Within r2SCAN+rVV10, the band of the rock of CH3 bonded to Al (5 modes per cell) at the reacting site after the step O-SiMe3* + Al2Me6 → O-Al2Me5* + SiMe4 (earlier: SiMe3(NMe2) binds at O-H and loses NMe2 as HNMe2) on low-cristobalite SiO$_2$(101) (single-silanol coverage: 4.9 nm⁻²) (computational cell 1.6 nm² in area) (remark: not checked against measurements; the product may have lower forms; less sure, as it couples to atoms that were held) is found to have an IR intensity per cell with the field normal to the surface of 12 km/mol.